Task: estimate the RPBE//r2SCAN+rVV10 result for the reaction Al* + 3 F* + TMEDA(g) → Al vacancy + AlF3(TMEDA)(g) (TMEDA = tetramethylethylenediamine) at a top Al atom (originally bonded to 5 F) on α-AlF3(01-12) at its fivefold site (1.92 nm² cell) (remark: not checked against measurements).
Answer: overall reaction energy per atom removed 1.91 eV